Computed values

PBEsol predicts that a Ga atom occupying a Si lattice site in HfSiO4 [F-43m, cubic] (sublattice concentration 1/4) has a cell length a of 8.310 Å, an average bond length at the dopant site (4 nearest neighbors) of 1.815 Å and a ΔV_atom/V_atom of 4.261 %.
PBE+D3(BJ) predicts that YBiTe3 [R3m, rhombohedral] has a cell length a of 4.323 Å, a cell length c of 30.73 Å, a density ρ of 6.817 g cm⁻³, a mean NN distance of 3.036 Å and an average layer spacing d_avg of 10.24 Å. Experimentally, YBiTe3 (Bi2Te2S type, R-3m) has a density of 6.78 g/cm³ (directly measured density).
PBEsol predicts that rutile NiF2 has a cell length a of 4.634 Å and a cell length c of 3.039 Å. Measurements on NiF2 (P42/mnm) find a = 4.651, c = 3.084 Å (tetragonal).
r²SCAN+D3(BJ) gives HfSnS4 [P3m1, trigonal] a cell length a of 3.641 Å and a cell length c of 11.88 Å.
PBE gives a Zn atom occupying a Cu lattice site in CuHf2Sb3 [P-4m2, tetragonal] (sublattice concentration 1/4) a cell length a of 3.926 Å, a cell length c of 8.590 Å, an average bond length at the dopant site (8 nearest neighbors) of 2.906 Å and a ΔV_atom/V_atom of 0.488 %.
PBEsol gives W4Mo [R-3m, rhombohedral] a cell length a of 4.453 Å, a cell length c of 13.65 Å, a density ρ of 17.67 g cm⁻³, a mean NN distance of 2.727 Å and a minimum atomic pair distance r_min of 2.727 Å.
PBEsol predicts that a slab model of the (001) surface of YN (~7 Å thick) has a cell length a of 3.433 Å, a mean NN distance of 2.350 Å and a thickness between the outermost atoms of 4.730 Å.
PBE+D3(BJ) gives a Lu atom occupying a Zr lattice site in HfZrTiSe6 [P3m1, trigonal] (sublattice concentration 1/4) a cell length a of 3.663 Å, a cell length c of 17.88 Å, an average bond length at the dopant site (6 nearest neighbors) of 2.725 Å and a ΔV_atom/V_atom of 0.568 %.